Simulation summary

rev-vdW-DF2 gives the band of the antisymmetric C-H stretch of CH3 bonded to O (2 modes per cell) at the reacting site before the step OMe* → O* + CH3* (earlier: OMe is adsorbed alone) on bare (110)-oriented Mo (cell area 1.1 nm²) (remark: such values missed their lab check in r2SCAN+rVV10) an intensity-weighted ⟨ν̃_harm⟩ of 3015 1/cm.
HSE06 predicts that Hf on Al's site next to Si on Al's site in wurtzite AlN (P63mc) (charge -1, spin 1/2, about Cs symmetry, nucleus: Hf with 5 N at 2.00 to 2.93 Å and 1 Si at 2.58 Å, part of the defect and with the most spin) (remark: hardly checked against measurements for such a metal; the orbital term is left out, and may be large; the isotropic part lacks core polarization) has a Hf-177 isotropic HFCC of -15.1 MHz and an axial part (A∥ − A_iso)/2 of the ¹⁷⁷Hf hyperfine tensor of -8.69 MHz.
r²SCAN+rVV10//rev-vdW-DF2 predicts that the reaction Si2H6* → SiH3SiH2* + H* on Ru/Si-terminated CsCl-type RuSi(110) precovered with 2.1 tmm per nm² (0.97 nm² cell, tmm: trimethylenemethane) (remark: the same calculation in rev-vdW-DF2 missed its lab check on clean surfaces' barriers) has an ETS relative to the gas-phase reactant of -2.32 eV and a change in transition-state energy from the clean surface, with both energies relative to the gas of 0.21 eV.
HSE06 ΔSCF on r²SCAN geometries predicts that a Ga atom (neighbours O at 1.80, 1.81 and 1.93 Å; H at 1.65 Å; nearest metal Ga at 3.01 Å; 1.65 Å from the defect) at an O vacancy holding one H (charge +1; as H on metal; the missing O was bonded to 1 In, 2 Ga and 1 Zn; nearest metals Ga at 1.8 Å, Zn at 2.2 Å, In at 2.4 Å, Ga at 3.1 Å and Zn at 3.5 Å) in a-InGaZnO (In:Ga:Zn = 2:3:1) (remark: not checked against measurements; a learned potential made the glass; includes a lasting rearrangement of the glass; without the cell's charged background, about 0.2 eV higher per unit of positive charge) has a Ga 2p binding energy relative to the average for gallium in the defect-free film of 0.10 eV.